Calculated properties

| Crystal | Symmetry | Functional | Computed direct QP gap (G₀W₀+SOC) [eV] | Computed direct QP gap minus fundamental QP gap (G_0W_0, SOC included) [eV] |
|---|---|---|---|---|
| ZnKSb | P6₃/mmc, hexagonal | G0W0@r2SCAN (with r2SCAN's spin-orbit coupling added) | 1.30 | 0.00 |